Computed values

Task: estimate the PBE0 result for Cu$_{2}$SrO$_{2}$ in I4$_{1}$/amd.
Answer: average volume per atom 14.8 A^3/atom

Q: What does r2SCAN meta-GGA give for LiIn3P2S2 in Fmm2?
A: The formation energy from the elements is -0.67 eV atom⁻¹.